Relaxed structures from a DFT study of P on Al's site in Al8SbAs7 (F-43m)

They can include metastable forms and reference structures, such as a clean host or a free molecule. Learned potentials proposed many of the starting structures, and made any amorphous part.

A periodic cell (Al63As56PSb8), relaxed in r2SCAN:
128
Lattice="-11.485 0 11.485 0 11.485 11.485 -11.485 11.485 0" pbc="T T T"
As -5.736 2.88 2.876
As -0.162 2.908 2.919
As -8.607 5.749 2.874
As -2.89 5.765 2.88
As -8.582 11.36 2.889
Al -4.313 4.323 4.318
Al -7.17 7.183 4.312
Al -10.062 10.015 4.328
Al -12.973 12.922 4.341
Sb -5.739 0.003 5.741
As -8.607 2.878 5.746
Sb -11.48 5.747 5.743
As -5.741 5.757 5.748
As -11.501 11.476 5.728
As -8.64 14.334 5.713
As -2.893 2.885 5.765
Sb -0.005 5.759 5.754
As -8.606 8.608 5.754
As -2.864 8.629 5.764
Al -7.168 4.319 7.175
Al -9.989 7.243 7.241
Al -4.306 7.185 7.183
Al -12.92 10.045 7.168
Al -7.233 9.994 7.244
Al -10.068 12.904 7.162
Al -15.731 12.979 7.242
Al -12.983 15.743 7.246
As -5.725 2.882 8.6
As -8.604 5.757 8.604
As -2.861 5.768 8.626
As -11.499 8.609 8.612
As -5.725 8.629 8.624
As -14.354 11.471 8.608
As -8.622 11.489 8.61
As -11.482 14.352 8.608
As -5.762 14.353 8.601
As -8.619 17.21 8.6
Al -10.057 4.329 10.01
Al -12.917 7.162 10.047
Al -7.233 7.249 9.99
Al -15.789 10.04 10.04
Al -9.998 9.987 9.985
Al -18.623 12.907 10.001
Al -7.181 12.914 10.049
Al -12.979 12.972 9.985
Al -15.722 15.74 9.991
Al -10.056 15.79 10.049
Al -4.294 10.068 10.063
Al -12.905 18.681 10.065
As -8.564 2.895 11.335
Sb -17.222 5.748 11.485
As -11.497 5.723 11.479
Sb -5.733 5.755 11.48
As -14.352 8.607 11.469
As -8.624 8.612 11.488
As -17.226 11.467 11.466
Sb -11.484 11.485 11.483
As -5.749 11.485 11.483
As -14.355 14.35 11.486
As -8.612 14.358 11.479
As -2.898 14.368 11.493
As -11.484 17.227 11.483
As -14.313 20.147 11.498
As -8.599 20.075 11.487
Sb -22.869 11.582 11.583
Al -12.969 4.334 12.921
Al -10.065 7.159 12.903
Al -18.633 10.012 12.901
Al -7.183 10.051 12.912
Al -15.802 12.904 12.9
Al -4.325 12.917 12.919
Al -18.73 15.715 12.937
Al -12.916 15.79 12.912
Al -10.05 18.649 12.917
Al -15.73 7.248 12.978
Al -12.979 9.985 12.971
Al -9.991 12.98 12.976
Al -7.233 15.737 12.976
Al -15.716 18.741 12.976
Al -12.941 21.52 13.03
P -21.377 13.057 13.054
As -8.64 5.704 14.331
As -11.48 8.608 14.347
As -5.766 8.6 14.35
As -14.357 11.487 14.345
As -17.246 14.336 14.334
As -14.363 17.212 14.349
As -17.215 8.61 14.36
As -8.614 11.482 14.355
As -2.897 11.491 14.371
As -11.489 14.356 14.356
As -11.48 20.08 14.364
Al -12.984 7.25 15.738
Al -15.724 9.993 15.735
Al -18.733 12.948 15.717
Al -7.235 12.98 15.732
Al -21.529 15.715 15.719
Al -9.989 15.736 15.732
Al -12.99 18.705 15.732
Al -15.753 21.457 15.731
Al -10.057 10.05 15.786
Al -12.918 12.912 15.788
Al -15.815 15.779 15.776
Al -18.681 18.624 15.772
As -8.618 8.599 17.203
Sb -17.217 11.487 17.237
As -11.485 11.483 17.223
As -14.362 14.353 17.209
As -17.241 17.211 17.212
As -14.363 20.089 17.226
Al -10.048 12.916 18.645
Al -18.681 15.776 18.63
Al -15.804 18.645 18.644
Al -12.908 10.067 18.677
Al -15.714 12.98 18.738
Al -12.988 15.735 18.705
Al -21.479 18.743 18.738
Al -18.719 21.456 18.697
As -14.31 11.503 20.146
As -8.596 11.486 20.071
As -11.477 14.363 20.075
As -14.363 17.226 20.089
As -22.956 20.147 20.143
As -17.223 20.087 20.085
Al -12.938 13.034 21.521
Al -15.75 15.733 21.46
Al -18.719 18.702 21.457
Al -21.422 21.517 21.515

A periodic cell (Al63As56PSb8, charge +1, atomic moments summing to 0.5 μB), relaxed in r2SCAN:
128
Lattice="-11.485 0 11.485 0 11.485 11.485 -11.485 11.485 0" pbc="T T T"
As -5.74 2.875 2.869
As -0.054 2.889 2.879
As -8.611 5.745 2.869
As -2.877 5.746 2.877
As -5.742 8.614 2.876
As -8.603 11.444 2.867
Al -4.317 4.313 4.31
Al -7.175 7.172 4.308
Al -10.079 10.028 4.327
Al -12.945 12.895 4.328
As -8.613 2.873 5.743
As -2.875 2.88 5.742
Sb -11.482 5.743 5.737
As -5.743 5.747 5.745
Sb -0.006 5.745 5.739
As -8.605 8.614 5.74
As -11.487 11.485 5.743
Sb -5.744 11.482 5.737
As -8.617 14.352 5.743
As -2.867 8.621 5.755
Al -7.176 4.31 7.17
Al -9.996 7.239 7.235
Al -4.31 7.178 7.175
Al -12.92 10.047 7.171
Al -7.235 9.994 7.243
Al -10.055 12.915 7.178
Al -15.734 12.974 7.236
Al -12.979 15.737 7.244
As -5.745 2.877 8.614
As -14.358 5.75 8.607
As -8.608 5.742 8.613
As -2.868 5.758 8.619
As -11.492 8.615 8.611
As -5.73 8.619 8.618
As -0.002 8.639 8.636
As -14.352 11.478 8.608
As -8.615 11.491 8.613
As -2.847 11.486 8.638
As -11.479 14.356 8.612
As -5.751 14.354 8.603
As -8.616 17.219 8.604
Al -10.084 4.331 10.024
Al -12.921 7.178 10.044
Al -7.238 7.247 9.991
Al -15.785 10.044 10.041
Al -9.993 9.992 9.987
Al -18.637 12.884 10.026
Al -7.177 12.921 10.049
Al -12.977 12.976 9.988
Al -15.725 15.734 9.993
Al -10.05 15.793 10.05
Al -4.311 10.065 10.061
Al -12.906 18.661 10.063
As -8.609 2.871 11.445
As -11.49 5.747 11.481
Sb -5.746 5.742 11.479
As -14.353 8.613 11.476
As -8.618 8.617 11.488
As -2.848 8.64 11.48
Sb -22.928 11.523 11.518
As -17.214 11.477 11.477
Sb -11.482 11.487 11.482
As -5.751 11.489 11.485
As -14.352 14.354 11.488
As -8.613 14.356 11.477
As -2.89 14.365 11.487
As -11.481 17.221 11.486
As -8.604 20.082 11.486
Al -12.95 4.336 12.889
Al -10.058 7.182 12.911
Al -18.633 10.024 12.883
Al -7.179 10.054 12.915
Al -15.786 12.911 12.911
Al -4.326 12.92 12.913
Al -12.915 15.793 12.917
Al -10.049 18.646 12.913
Al -15.733 7.24 12.97
Al -12.977 9.992 12.972
P -21.452 12.991 12.99
Al -9.99 12.981 12.976
Al -18.717 15.733 12.999
Al -7.238 15.733 12.973
Al -15.726 18.729 12.977
Al -12.973 21.484 13.027
As -8.621 5.747 14.348
As -5.753 8.609 14.349
As -11.481 8.616 14.351
As -14.352 11.489 14.352
As -8.615 11.481 14.352
As -2.89 11.494 14.36
As -17.214 14.352 14.351
As -11.489 14.355 14.353
As -14.358 17.222 14.35
As -11.476 20.084 14.358
Al -12.98 7.248 15.731
Al -15.724 9.994 15.731
Al -18.716 12.998 15.731
Al -7.24 12.98 15.727
Al -21.462 15.737 15.734
Al -9.991 15.731 15.728
Al -12.987 18.714 15.736
Al -15.745 21.464 15.734
Al -10.052 10.054 15.788
Al -12.916 12.919 15.79
Al -15.793 15.799 15.794
Al -18.659 18.656 15.792
As -8.618 8.609 17.213
As -11.484 11.486 17.218
Sb -5.744 11.489 17.22
As -14.359 14.353 17.217
As -17.229 17.225 17.22
As -14.36 20.096 17.229
Al -10.053 12.916 18.642
Al -12.908 10.065 18.66
Al -15.727 12.98 18.724
Al -12.99 15.741 18.707
Al -18.658 15.798 18.651
Al -21.475 18.73 18.726
Al -15.798 18.656 18.651
Al -18.715 21.462 18.704
As -8.604 11.49 20.076
As -11.48 14.363 20.078
As -17.22 20.096 20.09
Al -12.972 13.032 21.481
Al -15.744 15.741 21.457
Al -18.714 18.712 21.457
Al -21.423 21.481 21.477
Sb -17.228 17.229 22.965

A periodic cell (Al31As28PSb4, charge +1, atomic moments summing to 0.5 μB), relaxed in r2SCAN with forces of up to 0.17 eV/Å left:
64
Lattice="0 11.485 0 -11.485 0 0 0 0 11.485" pbc="T T T"
Sb -11.459 0.025 0.018
As -8.622 2.858 0.001
As -2.886 2.871 0.007
Sb -5.747 5.733 0.001
As -0.005 5.744 0.004
As -8.6 8.592 0.011
As -2.846 8.621 0.004
Al -4.315 1.419 1.432
Al -1.473 4.338 1.404
Al -10.052 7.163 1.434
Al -7.135 10.006 1.41
P -9.995 1.498 1.503
Al -7.226 4.242 1.536
Al -4.241 7.232 1.511
Al -1.49 9.985 1.547
As -0.041 2.908 2.837
As -2.882 -0.001 2.88
As -5.718 2.862 2.877
As -8.61 5.747 2.874
As -2.875 5.734 2.88
As -11.474 8.592 2.879
As -5.736 8.599 2.881
As -8.55 11.419 2.86
Al -7.22 1.494 4.244
Al -9.979 4.248 4.244
Al -1.444 1.407 4.314
Al -4.307 4.306 4.322
Al -7.163 7.161 4.319
Al -1.503 7.227 4.257
Al -10.062 10.026 4.319
Al -4.246 9.971 4.262
As -8.613 2.857 5.73
As -2.867 2.86 5.739
Sb -0.003 5.731 5.741
As -8.61 8.597 5.741
As -11.476 11.483 5.734
Sb -5.743 11.472 5.746
As -5.738 5.732 5.752
As -2.864 8.607 5.763
Al -10.049 1.424 7.167
Al -4.243 1.478 7.25
Al -1.502 4.245 7.236
Al -7.173 4.293 7.168
Al -4.309 7.165 7.181
Al -7.23 9.97 7.238
Al -1.419 10.049 7.178
Al -10.002 7.229 7.251
As -8.604 0 8.602
As -11.477 2.866 8.598
As -5.757 2.859 8.624
As -8.611 5.714 8.616
As -2.867 5.746 8.62
As -11.48 8.636 8.642
As -5.729 8.607 8.621
As -2.841 11.474 8.633
Al -1.494 1.536 9.994
Al -4.254 4.245 9.985
Al -10.094 4.314 10.045
Al -7.234 7.223 9.983
Al -9.935 9.99 10.003
Al -7.162 1.38 10.053
Al -1.427 7.175 10.054
Al -4.294 10.041 10.054
As -5.725 11.462 11.483

A periodic cell (Al31As28PSb4, charge +2), relaxed in HSE06 with forces of up to 0.15 eV/Å left:
64
Lattice="0 11.485 0 -11.485 0 0 0 0 11.485" pbc="T T T"
Sb -11.478 0.007 0.026
As -2.882 2.871 0.007
As -8.616 8.604 0.007
As -8.647 2.839 0.051
Al -4.312 1.432 1.434
Al -1.439 4.322 1.374
Al -10.054 7.174 1.434
Al -7.164 10.046 1.374
P -10.003 1.484 1.468
Al -4.258 7.228 1.491
Al -7.226 4.261 1.56
Al -1.52 9.966 1.563
As -8.667 0.058 2.824
As -11.429 2.82 2.825
As -2.893 0.003 2.878
As -5.713 2.879 2.876
As -2.861 5.719 2.863
As -8.607 5.773 2.876
As -11.483 8.594 2.878
As -5.766 8.625 2.863
Al -7.235 1.56 4.249
Al -9.926 4.251 4.249
Al -1.446 1.368 4.327
Al -4.301 4.319 4.32
Al -7.167 7.186 4.321
Al -1.512 7.225 4.254
Al -10.119 10.041 4.326
Al -4.261 9.974 4.255
As -2.856 2.867 5.72
As -5.736 5.75 5.741
Sb -0.009 5.71 5.717
As -8.619 8.63 5.72
Sb -5.777 11.477 5.717
As -8.606 2.879 5.769
As -2.876 8.61 5.751
As -0.005 11.482 5.765
Al -10.053 1.433 7.173
Al -4.257 1.481 7.223
Al -1.504 4.244 7.24
Al -7.162 4.324 7.178
Al -10.005 7.229 7.223
Al -4.313 7.174 7.177
Al -7.242 9.982 7.24
Al -1.444 10.042 7.182
As -8.617 0.012 8.606
As -11.475 2.869 8.606
As -5.757 2.872 8.617
As -8.614 5.729 8.618
As -2.87 5.751 8.611
As -5.735 8.617 8.611
As -0.009 8.623 8.623
As -2.862 11.477 8.623
Al -7.157 1.381 10.039
Al -1.511 1.542 9.976
Al -4.246 4.248 9.978
Al -10.105 4.329 10.04
Al -7.239 7.24 9.978
Al -1.439 7.178 10.046
Al -9.943 9.975 9.975
Al -4.309 10.048 10.046
As -5.725 0.002 11.482
Sb -5.764 5.722 11.468
As 0.001 5.761 11.481
As -2.86 8.626 11.476

A periodic cell (Al31As28PSb4), relaxed in HSE06:
64
Lattice="0 11.485 0 -11.485 0 0 0 0 11.485" pbc="T T T"
Sb -11.404 0.07 0.049
Sb -5.752 5.722 0.017
As -2.839 8.635 0.009
Al -4.312 1.42 1.425
Al -1.513 4.37 1.417
Al -10.053 7.161 1.425
Al -7.103 9.961 1.418
Al -7.254 4.22 1.517
Al -4.239 7.234 1.503
Al -1.458 10.015 1.528
P -9.961 1.514 1.577
As -0.141 2.994 2.849
As -8.479 11.331 2.849
As -2.872 0.011 2.878
As -5.735 2.85 2.875
As -8.623 5.739 2.875
As -2.899 5.76 2.893
As -11.463 8.601 2.878
As -5.713 8.574 2.894
Al -7.223 1.436 4.228
Al -10.037 4.25 4.228
Al -1.448 1.463 4.302
Al -4.318 4.298 4.321
Al -7.175 7.155 4.321
Al -1.493 7.236 4.257
Al -10.01 10.025 4.302
Al -4.237 9.981 4.257
As -11.469 0.004 5.697
As -8.625 2.848 5.69
As -2.891 2.86 5.762
As -5.748 5.725 5.755
Sb -0.004 5.746 5.759
As -8.614 8.582 5.762
As -2.857 8.617 5.763
Sb -5.727 11.469 5.759
Al -10.05 1.423 7.145
Al -7.196 4.277 7.156
Al -1.508 4.25 7.236
Al -4.308 7.165 7.175
Al -7.223 9.965 7.236
Al -1.405 10.068 7.166
Al -4.248 1.472 7.273
Al -10.001 7.225 7.273
As -11.475 2.866 8.59
As -5.776 2.854 8.623
As -8.62 5.698 8.623
As -2.874 5.749 8.625
As -11.477 8.65 8.643
As -5.724 8.599 8.625
As -8.607 11.483 8.59
As -2.824 11.481 8.643
Al -1.464 1.529 10.018
Al -4.273 4.244 9.982
Al -7.23 7.2 9.982
Al -9.944 10.01 10.018
Al -7.18 1.382 10.059
Al -10.092 4.293 10.059
Al -1.428 7.188 10.053
Al -4.285 10.045 10.054
As -8.644 2.83 11.477
As -2.891 2.877 11.481
As -0.017 5.746 11.481
As -8.596 8.582 11.481
As -5.727 11.457 11.481

A periodic cell (Al31As28PSb4, charge -1, net moment 1 μB), relaxed in HSE06:
64
Lattice="0 11.485 0 -11.485 0 0 0 0 11.485" pbc="T T T"
Sb -5.751 5.723 0.025
As -2.829 8.644 0.007
Sb -11.293 0.18 0.148
Al -4.309 1.414 1.425
Al -1.534 4.35 1.403
Al -10.059 7.164 1.425
Al -7.123 9.939 1.403
Al -7.27 4.203 1.518
Al -4.228 7.245 1.497
Al -1.414 10.059 1.468
P -9.752 1.721 1.81
As -5.733 2.844 2.869
As -0.177 3.002 2.858
As -8.629 5.74 2.869
As -2.906 5.754 2.885
As -11.481 8.604 2.863
As -5.719 8.568 2.885
As -8.471 11.296 2.858
As -2.869 11.478 2.863
Al -7.26 1.448 4.197
Al -10.027 4.214 4.197
Al -1.495 7.23 4.249
Al -4.244 9.98 4.249
Al -1.46 1.455 4.29
Al -4.316 4.284 4.314
Al -7.19 7.157 4.313
Al -10.017 10.012 4.29
Sb -5.737 0.003 5.748
As -8.632 2.843 5.699
Sb -11.47 5.737 5.748
As -5.756 5.718 5.742
As -11.476 11.482 5.694
As -2.89 2.852 5.763
As -8.621 8.582 5.763
As -2.863 8.611 5.758
Al -10.055 1.418 7.154
Al -1.505 4.241 7.235
Al -7.201 4.271 7.157
Al -4.314 7.159 7.168
Al -7.232 9.969 7.235
Al -1.412 10.061 7.17
Al -4.247 1.473 7.277
Al -10.001 7.227 7.277
As -5.78 2.85 8.622
As -0.007 2.848 8.596
As -8.623 5.693 8.62
As -2.876 5.748 8.618
As -11.482 8.64 8.639
As -5.725 8.597 8.618
As -8.626 11.466 8.597
As -2.833 11.477 8.638
Al -7.198 1.379 10.048
Al -1.432 1.462 10.047
Al -4.272 4.236 9.978
Al -10.093 4.275 10.048
Al -7.238 7.201 9.977
Al -10.012 10.041 10.048
Al -1.431 7.185 10.053
Al -4.288 10.042 10.053
As -8.617 2.856 11.446
As -2.894 2.853 11.459
As -0.02 5.734 11.48
As -8.62 8.58 11.459
As -5.738 11.453 11.479

A periodic cell (Al31As28PSb4, charge -2), relaxed in HSE06 with forces of up to 0.10 eV/Å left:
64
Lattice="0 11.485 0 -11.485 0 0 0 0 11.485" pbc="T T T"
Sb -5.774 5.713 0.035
Sb -11.236 0.25 0.178
Al -4.3 1.419 1.417
Al -1.54 4.343 1.382
Al -10.068 7.185 1.417
Al -7.141 9.945 1.379
Al -1.386 10.101 1.37
Al -4.244 7.243 1.481
Al -7.296 4.188 1.552
P -9.556 1.924 2.045
As -0.02 8.629 2.833
As -2.858 11.467 2.834
As -5.704 2.859 2.868
As -0.191 3.035 2.861
As -8.628 5.779 2.867
As -2.908 5.758 2.865
As -5.729 8.578 2.866
As -8.45 11.295 2.859
Al -7.307 1.508 4.145
Al -9.981 4.181 4.148
Al -1.481 7.224 4.231
Al -4.263 10.006 4.231
Al -1.46 1.461 4.263
Al -4.303 4.291 4.314
Al -7.196 7.182 4.313
Al -10.027 10.027 4.263
As -11.482 0.005 5.685
Sb -5.77 0.046 5.714
As -8.63 2.857 5.725
Sb -11.442 5.719 5.715
As -5.767 5.719 5.739
As -2.878 8.609 5.724
As -2.889 2.849 5.759
As -8.637 8.597 5.757
Al -1.432 10.054 7.145
Al -10.062 1.424 7.162
Al -1.491 4.243 7.219
Al -7.21 4.276 7.181
Al -4.323 7.163 7.158
Al -7.244 9.995 7.218
Al -4.27 1.474 7.266
Al -10.012 7.216 7.267
As -5.799 2.841 8.637
As -0.036 2.83 8.604
As -8.645 5.686 8.638
As -2.889 5.736 8.602
As -5.751 8.598 8.601
As -0.019 8.624 8.607
As -8.655 11.45 8.604
As -2.862 11.467 8.607
Al -4.287 4.232 9.982
Al -7.255 7.2 9.982
Al -1.453 7.185 10.034
Al -4.3 10.032 10.033
Al -7.238 1.369 10.067
Al -1.422 1.375 10.055
Al -10.118 4.245 10.068
Al -10.111 10.065 10.055
As -2.887 2.835 11.429
As -8.651 8.599 11.429
As -8.617 2.866 11.477
As -0.032 5.745 11.469
As -2.846 8.64 11.48
As -5.74 11.454 11.468

A periodic cell (Al31As28PSb4, charge +2), relaxed in DD-RSH-CAM with forces of up to 0.12 eV/Å left:
64
Lattice="0 11.485 0 -11.485 0 0 0 0 11.485" pbc="T T T"
Sb -11.479 0.006 0.026
As -2.881 2.871 0.007
As -8.615 8.605 0.007
As -8.648 2.838 0.054
Al -4.312 1.432 1.433
Al -1.437 4.32 1.376
Al -10.055 7.174 1.433
Al -7.166 10.049 1.376
P -10.005 1.482 1.465
Al -4.258 7.228 1.492
Al -7.227 4.26 1.56
Al -1.52 9.967 1.563
As -8.669 0.061 2.822
As -11.425 2.818 2.823
As -2.893 0.004 2.879
As -5.713 2.879 2.876
As -2.86 5.718 2.863
As -8.607 5.774 2.876
As -11.482 8.594 2.878
As -5.767 8.626 2.863
Al -7.237 1.56 4.247
Al -9.926 4.249 4.248
Al -1.444 1.369 4.325
Al -4.301 4.319 4.32
Al -7.167 7.186 4.321
Al -1.512 7.225 4.254
Al -10.117 10.043 4.324
Al -4.261 9.974 4.254
As -2.855 2.867 5.719
As -5.737 5.749 5.741
Sb -0.01 5.708 5.716
As -8.619 8.631 5.719
Sb -5.778 11.476 5.716
As -8.606 2.879 5.769
As -2.875 8.611 5.752
As -0.005 11.482 5.764
Al -10.053 1.433 7.173
Al -4.257 1.481 7.223
Al -1.504 4.244 7.24
Al -7.163 4.324 7.178
Al -10.005 7.229 7.223
Al -4.313 7.173 7.177
Al -7.243 9.982 7.241
Al -1.444 10.043 7.182
As -8.617 0.013 8.606
As -11.474 2.87 8.606
As -5.756 2.872 8.617
As -8.614 5.729 8.618
As -2.87 5.752 8.611
As -5.735 8.617 8.611
As -0.009 8.624 8.623
As -2.862 11.478 8.624
Al -7.158 1.383 10.041
Al -1.509 1.542 9.977
Al -4.245 4.247 9.978
Al -10.104 4.327 10.042
Al -7.239 7.241 9.978
Al -1.438 7.177 10.047
Al -9.944 9.976 9.977
Al -4.309 10.048 10.047
As -5.726 0.002 11.482
Sb -5.764 5.722 11.467
As 0.001 5.761 11.482
As -2.86 8.626 11.475

A periodic cell (Al31As28PSb4), relaxed in DD-RSH-CAM:
64
Lattice="0 11.485 0 -11.485 0 0 0 0 11.485" pbc="T T T"
Sb -11.404 0.07 0.049
Sb -5.752 5.721 0.017
As -2.839 8.634 0.009
Al -4.312 1.42 1.425
Al -1.51 4.368 1.417
Al -10.054 7.161 1.425
Al -7.105 9.963 1.417
Al -7.254 4.219 1.518
Al -4.239 7.234 1.505
Al -1.458 10.015 1.528
P -9.963 1.511 1.577
As -0.135 2.991 2.846
As -8.482 11.338 2.847
As -2.872 0.011 2.878
As -5.734 2.851 2.875
As -8.622 5.74 2.875
As -2.898 5.759 2.893
As -11.462 8.601 2.877
As -5.714 8.575 2.893
Al -7.223 1.439 4.227
Al -10.034 4.25 4.227
Al -1.446 1.463 4.301
Al -4.317 4.298 4.321
Al -7.175 7.156 4.322
Al -1.493 7.236 4.257
Al -10.01 10.027 4.301
Al -4.237 9.981 4.257
As -11.469 0.004 5.697
As -8.625 2.849 5.691
As -2.89 2.859 5.761
As -5.748 5.725 5.755
Sb -0.004 5.745 5.758
As -8.615 8.583 5.761
As -2.857 8.616 5.763
Sb -5.728 11.469 5.758
Al -10.05 1.423 7.145
Al -1.508 4.249 7.236
Al -7.196 4.278 7.156
Al -4.308 7.165 7.175
Al -7.224 9.965 7.237
Al -1.405 10.068 7.166
Al -4.248 1.472 7.274
Al -10.001 7.225 7.274
As -11.475 2.866 8.591
As -5.777 2.854 8.624
As -8.62 5.697 8.624
As -2.874 5.749 8.625
As -11.478 8.65 8.643
As -5.724 8.599 8.625
As -8.608 11.484 8.59
As -2.824 11.48 8.643
Al -1.463 1.529 10.018
Al -4.273 4.243 9.982
Al -7.23 7.201 9.982
Al -9.944 10.01 10.018
Al -7.182 1.382 10.061
Al -10.091 4.291 10.061
Al -1.428 7.188 10.053
Al -4.286 10.045 10.054
As -8.646 2.828 11.482
As -2.89 2.877 11.481
As -0.016 5.746 11.481
As -8.597 8.583 11.481
As -5.727 11.457 11.481

A periodic cell (Al31As28PSb4, charge -1, net moment 1 μB), relaxed in DD-RSH-CAM:
64
Lattice="0 11.485 0 -11.485 0 0 0 0 11.485" pbc="T T T"
Sb -5.751 5.723 0.026
As -2.827 8.646 0.008
Sb -11.292 0.182 0.15
Al -4.309 1.414 1.426
Al -1.533 4.349 1.402
Al -10.059 7.164 1.426
Al -7.125 9.941 1.402
Al -7.272 4.202 1.519
Al -4.227 7.246 1.497
Al -1.414 10.06 1.471
P -9.764 1.709 1.798
As -5.732 2.845 2.869
As -0.172 2.999 2.855
As -8.629 5.741 2.869
As -2.904 5.753 2.884
As -11.48 8.604 2.864
As -5.72 8.569 2.883
As -8.475 11.301 2.855
As -2.869 11.478 2.864
Al -7.261 1.45 4.196
Al -10.025 4.213 4.196
Al -1.495 7.229 4.249
Al -4.245 9.979 4.249
Al -1.459 1.454 4.29
Al -4.315 4.283 4.314
Al -7.19 7.159 4.314
Al -10.018 10.014 4.29
Sb -5.738 0.005 5.747
As -8.631 2.843 5.698
Sb -11.469 5.736 5.748
As -5.756 5.717 5.741
As -11.476 11.482 5.695
As -2.889 2.85 5.762
As -8.622 8.584 5.762
As -2.863 8.611 5.758
Al -10.055 1.418 7.154
Al -1.505 4.241 7.236
Al -7.202 4.27 7.158
Al -4.315 7.158 7.168
Al -7.233 9.968 7.236
Al -1.413 10.061 7.17
Al -4.246 1.473 7.279
Al -10.001 7.228 7.279
As -5.781 2.849 8.623
As -0.006 2.849 8.596
As -8.624 5.692 8.621
As -2.875 5.748 8.618
As -11.482 8.642 8.641
As -5.725 8.598 8.618
As -8.625 11.467 8.596
As -2.831 11.477 8.64
Al -1.432 1.465 10.048
Al -4.273 4.236 9.977
Al -10.093 4.274 10.05
Al -7.238 7.2 9.976
Al -10.008 10.041 10.049
Al -7.199 1.379 10.05
Al -1.431 7.185 10.053
Al -4.288 10.041 10.053
As -8.619 2.854 11.45
As -2.894 2.854 11.459
As -0.019 5.734 11.48
As -8.62 8.579 11.459
As -5.738 11.453 11.479

A periodic cell (Al31As28PSb4, charge -2), relaxed in DD-RSH-CAM:
64
Lattice="0 11.485 0 -11.485 0 0 0 0 11.485" pbc="T T T"
Sb -5.775 5.712 0.037
Sb -11.227 0.259 0.186
Al -4.3 1.419 1.417
Al -1.539 4.342 1.379
Al -10.068 7.185 1.417
Al -7.142 9.946 1.377
Al -1.383 10.103 1.37
Al -4.243 7.244 1.482
Al -7.298 4.186 1.553
P -9.563 1.918 2.039
As -0.02 8.629 2.832
As -2.857 11.466 2.833
As -5.704 2.859 2.868
As -0.188 3.031 2.857
As -8.627 5.78 2.868
As -2.907 5.757 2.864
As -5.73 8.58 2.865
As -8.454 11.297 2.856
Al -7.309 1.51 4.143
Al -9.979 4.179 4.146
Al -1.481 7.224 4.231
Al -4.264 10.007 4.231
Al -1.46 1.459 4.263
Al -4.302 4.291 4.314
Al -7.196 7.183 4.314
Al -10.029 10.027 4.263
As -11.482 0.005 5.686
Sb -5.772 0.049 5.712
As -8.63 2.857 5.724
Sb -11.44 5.717 5.713
As -5.768 5.719 5.739
As -2.878 8.609 5.724
As -2.888 2.848 5.758
As -8.639 8.598 5.757
Al -1.432 10.054 7.146
Al -10.061 1.424 7.163
Al -1.491 4.242 7.22
Al -7.21 4.276 7.182
Al -4.323 7.163 7.158
Al -7.244 9.995 7.218
Al -4.27 1.473 7.267
Al -10.013 7.217 7.268
As -5.8 2.84 8.638
As -0.036 2.83 8.604
As -8.646 5.685 8.639
As -2.888 5.736 8.602
As -5.751 8.598 8.601
As -0.018 8.627 8.609
As -8.655 11.45 8.605
As -2.86 11.469 8.608
Al -4.287 4.232 9.982
Al -7.255 7.199 9.982
Al -1.454 7.186 10.034
Al -4.3 10.031 10.033
Al -7.24 1.367 10.068
Al -1.42 1.375 10.057
Al -10.119 4.244 10.069
Al -10.111 10.067 10.057
As -2.886 2.834 11.428
As -8.652 8.599 11.428
As -8.621 2.863 11.478
As -0.031 5.746 11.469
As -2.844 8.642 11.482
As -5.739 11.454 11.468

A periodic cell (Al31As28PSb4, charge +1, net moment 1 μB), relaxed in HSE06 with forces of up to 0.14 eV/Å left:
64
Lattice="0 11.485 0 -11.485 0 0 0 0 11.485" pbc="T T T"
Sb -11.447 0.032 0.021
As -8.641 2.846 0.016
As -2.892 2.883 0.011
Sb -5.761 5.736 0
As -0.02 5.759 0
As -8.614 8.6 0.007
As -2.861 8.64 0.003
As -5.738 11.479 0.002
Al -4.32 1.431 1.435
Al -1.48 4.351 1.411
Al -10.065 7.171 1.433
Al -7.146 10.014 1.402
P -9.988 1.488 1.508
Al -7.245 4.255 1.537
Al -4.257 7.242 1.504
Al -1.494 10.001 1.542
As -8.579 11.456 2.825
As -2.89 0.011 2.88
As -5.734 2.875 2.874
As -0.058 2.934 2.852
As -8.624 5.765 2.878
As -2.889 5.75 2.881
As -5.75 8.611 2.88
As 0.001 8.606 2.88
Al -7.239 1.512 4.242
Al -9.994 4.267 4.248
Al -1.455 1.426 4.316
Al -4.321 4.32 4.321
Al -7.18 7.178 4.321
Al -1.514 7.24 4.261
Al -10.075 10.047 4.311
Al -4.261 9.987 4.26
Sb -5.762 0 5.736
As -0.004 0.009 5.732
As -8.628 2.874 5.734
As -2.886 2.874 5.743
Sb -0.019 5.742 5.742
As -8.626 8.618 5.738
As -5.752 5.746 5.751
As -2.878 8.623 5.762
Al -10.061 1.433 7.166
Al -4.262 1.481 7.248
Al -7.189 4.311 7.17
Al -1.513 4.257 7.239
Al -10.012 7.238 7.247
Al -4.319 7.176 7.18
Al -7.239 9.984 7.233
Al -1.435 10.066 7.179
As -8.619 0.008 8.599
As -2.849 0.008 8.64
As -11.483 2.878 8.6
As -5.77 2.875 8.621
As -8.626 5.725 8.624
As -2.879 5.757 8.622
As -5.738 8.618 8.619
As -0.011 8.643 8.633
Al -7.173 1.388 10.047
Al -1.49 1.546 10.007
Al -4.263 4.254 9.989
Al -7.24 7.231 9.985
Al -9.951 9.993 9.996
Al -10.105 4.317 10.055
Al -1.441 7.19 10.055
Al -4.307 10.058 10.052
